{"compound": "Cs2ZnI4 (cesium zinc iodide)", "space_group": "P21/m, No. 11", "system": "constrained to the Cs2CdI4 lattice", "method": "RS-DDH", "calculated VBM–CBM gap [eV]": 5.3}
{"compound": "orthorhombic-I ZrO2", "space_group": "Pbca", "system": "+3% shear strain between [010] and [001]", "method": "DFT-PBEsol", "calculated VBM–CBM gap [eV]": 3.7, "experiment": "ZrO2 (phase not stated): band gap = 5.8 eV (gate oxide)"}
{"compound": "F", "space_group": "I4/m, No. 87", "system": "under an applied pressure of 8 GPa", "method": "TASK", "calculated VBM–CBM gap [eV]": 3.6}
{"compound": "Co3Pd2Fe3 intermetallic", "space_group": "P3m1, No. 156", "system": "constrained to the Co3Pd2Ge3 lattice", "method": "DFT-HSE06", "calculated VBM–CBM gap [eV]": 0.0}
{"compound": "In3Ga4BSb8", "space_group": "P3m1, No. 156", "method": "DFT-HSE06", "calculated VBM–CBM gap [eV]": 0.0}
{"compound": "GeS2", "space_group": "P21/c, No. 14", "system": "constrained to the SiS2 lattice", "method": "r2SCAN+D3(BJ)", "calculated VBM–CBM gap [eV]": 2.5, "experiment": "unstrained GeS2 (amorphous): optical gap = 3.15 eV"}
{"compound": "Bi4As2Se3", "space_group": "P-3m1, No. 164", "system": "-0.75% uniaxial deformation along [1-100]", "method": "HSE06+D3", "calculated VBM–CBM gap [eV]": 0.8}
{"compound": "thortveitite-type Sc2Si2O7", "system": "under an applied pressure of 7.5 GPa", "method": "DFT-HSE06", "calculated VBM–CBM gap [eV]": 6.6}